Simulation summary

formula & space group & case & method & surface energy [J/m²] \\
\hline
Fe$_{4}$GaZn (100) & C2/m & 3.5 Å film & r2SCAN & 2.41 \\
nickel(II) metavanadate (NiV$_{2}$O$_{6}$) & Amm2 & (010) surface, 10.7 Å film & r2SCAN+rVV10 & 0.63 \\